Simulation summary

Formula, System, Theory, Remark, Result
AlH(iPr-amd) adsorbed on Al-terminated θ-CuAl2(001), "iPr-amd: N,N'-diisopropylacetamidinate", rev-vdW-DF2, -, work function change on adsorption (one adsorbate per 1.83 nm²) -0.37 eV; highest harmonic wavenumber of the adsorbate 3044 cm-1
CHOH/Al3Ti(110) (Al-terminated), -, rev-vdW-DF2, -, work function change on adsorption (one adsorbate per 1.4 nm²) -0.25 eV; highest harmonic wavenumber of the adsorbate 3593 cm-1
C2H2 adsorbed on the bare (111) facet of Ir, "intact molecule, surface coverage 0.98 nm^-2", r2SCAN+rVV10, -, work function change on adsorption -0.48 eV
H2 on Al/Sc-terminated Al3Sc(111) in the presence of preadsorbed nitrogen (13.8 × 10¹⁴ atoms/cm²), 1.16 nm² surface supercell, rev-vdW-DF2, the surface itself rearranges; the layer rearranges into a lower form than its reference; the layer is metastable, work function change on adsorption -0.02 eV; highest harmonic wavenumber of the adsorbate 4257 cm-1
NH3 adsorbed on bare Ti(0001), "coverage 0.84 per nm², intact", r2SCAN+rVV10, the slab's magnetism is unchecked; the slab's magnetism is probably much exaggerated, work function change on adsorption -0.70 eV; magnitude of the adsorbate's Hirshfeld spin moment 0.17 μB
O atom adsorbed on the clean Al(111) surface, surface concentration 0.91E14 cm-2, r2SCAN+rVV10, -, work function change on adsorption -0.05 eV; magnitude of the adsorbate's Hirshfeld spin moment 0.00 μB
"C2H2 adsorbed on bare CoSi2(111), ending in a Si-Co-Si trilayer", "coverage 0.91 per nm², intact", r2SCAN+rVV10, -, work function change on adsorption -0.36 eV
"Si2H6 adsorbed on Mo(110), with half a layer of O in threefold hollows (2×1)", "coverage 0.89 per nm², intact", r2SCAN+rVV10, "partly dissociated, with a bond stretched by over 18%", work function change on adsorption -0.07 eV
"AlEt3 adsorbed on bare θ-TaN(0001), ending in Ta", "intact molecule, surface coverage 1.12 nm^-2", r2SCAN+rVV10, "the surface is metastable, as it has a lower form", work function change on adsorption -1.23 eV
Ti(N(CH3)2)4 adsorbed on Si-terminated C54-TiSi2(111) precovered with 17.6 Ti per nm², 1.82 nm² cell, rev-vdW-DF2, the program warned about an electronic state, work function change on adsorption -0.53 eV; highest harmonic wavenumber of the adsorbate 3048 cm-1
CHCCC/Al3Ta(110) (Al-terminated), -, rev-vdW-DF2, -, work function change on adsorption (one adsorbate per 1.4 nm²) 0.11 eV; highest harmonic wavenumber of the adsorbate 3019 cm-1
acac adsorbed on Al/Ni-terminated NiAl(110) precovered with 12.8 Al per nm², "0.94 nm² cell, acac: acetylacetonate", rev-vdW-DF2, the surface itself rearranges, work function change on adsorption -0.87 eV; highest harmonic wavenumber of the adsorbate 3059 cm-1